DFT results

* MnFe5Al6 in Cmmm: r2SCAN, with independent particles film's extinction coefficient k at 193 nm 2.53, film's refractive index n at 193 nm 1.64, thickness for an optical density of 3 at 193 nm 42 nm
* CsTaS3 in P6_3mc: r2SCAN+rVV10 volume 27.5 Å³/atom
* chalcopyrite ZnSiAs2 in I-42d: derived from AMSET without the carriers' screening of phonons (r2SCAN's bands fitted to HSE06's, with spin-orbit coupling), and from the phonons' Boltzmann equation (r2SCAN) peak figure of merit with electrons at 600 K for the lattice scaled from 300 K 0.308
* K2CaP2O6 in R-3m: r²SCAN density 2.77 g/cm³, energy above competing phases 5 meV/atom, cohesive energy 5.15 eV/atom
* SrCd4O5 in I4/m: Boltzmann equation in r2SCAN share of the lattice thermal conductivity that is tunnelling between modes at 300 K by the Boltzmann equation in r2SCAN 10.12 %, ratio of the best direction's lattice thermal conductivity to the worst's at 300 K by the Boltzmann equation in r2SCAN 1.19, lattice thermal conductivity in its worst direction at 300 K by the Boltzmann equation in r2SCAN 4.14 W/(m K), mean width of the phonons, as a share of their frequency, in r2SCAN at 300 K 6.2 %, mean lattice thermal conductivity at 300 K by the Boltzmann equation in r2SCAN 4.68 W/(m K)
* Na3CuO2 in P4_2/mnm: r²SCAN electronic permittivity 3.17, lowest optical vibration at Γ 69 cm⁻¹, highest vibration at Γ, with the longitudinal shift 690 cm⁻¹, lowest polar vibration 91 cm⁻¹, static birefringence 0.09
* SrTa4O11 in P6_322: Boltzmann equation in r2SCAN share of the lattice thermal conductivity that is tunnelling between modes at 300 K by the Boltzmann equation in r2SCAN 27.94 %, ratio of the best direction's lattice thermal conductivity to the worst's at 300 K by the Boltzmann equation in r2SCAN 1.87, lattice thermal conductivity in its worst direction at 300 K by the Boltzmann equation in r2SCAN 1.83 W/(m K), mean width of the phonons, as a share of their frequency, at 300 K by the Boltzmann equation in r2SCAN 4.48 %, mean lattice thermal conductivity in r2SCAN at 300 K 2.36 W/(m K)
* Ba4TiNb9O18 in P4/mmm: r²SCAN root-mean-square Fermi velocity 4.89 10⁵ m/s, plasma frequency along a 3.21 eV, plasma frequency along b 3.21 eV, plasma frequency along c 1.06 eV
* Ta3Zn3N in Fd-3m: Ziman's formula (on r2SCAN's electron-phonon coupling, with PBEsol's spin-orbit correction) rise of the phonon-limited resistivity with temperature at 300 K 0.366 % per K
* Y2Hf2O5Se2 in I4/mmm: r2SCAN with independent particles and HSE06's gap, at long wavelengths long-wave birefringence by independent particles 0.005, long-wave refractive index by independent particles 2.28
* Sr5P8 in C2/m: derived from AMSET without the carriers' screening of phonons (r2SCAN's bands fitted to HSE06's, with spin-orbit coupling), and from the phonons' Boltzmann equation (r2SCAN) peak figure of merit with electrons at 600 K for the lattice scaled from 300 K 0.38
* Mn3Fe in Immm: r²SCAN calculated band gap 0.00 eV
* Sc2InC in P6_3/mmc: r²SCAN formation energy -0.68 eV/atom
* Pt3Se4 in R-3m: Boltzmann equation in r2SCAN+rVV10 share of the lattice thermal conductivity that is tunnelling between modes at 300 K by the Boltzmann equation in r2SCAN 0.65 %, mean width of the phonons, as a share of their frequency, at 300 K by the Boltzmann equation in r2SCAN 0.38 %
* In3GaP4 in I-42m: an optimally tuned hybrid (PBE-based, with a spin-orbit correction) calculated excess of the least direct gap over the band gap, by the optimally tuned hybrid 0.00 eV
* In2SnSe4 in C2/m: HSE06 with spin-orbit coupling where it matters, at 300 K density-of-states mass of the holes in HSE06 0.37 mₑ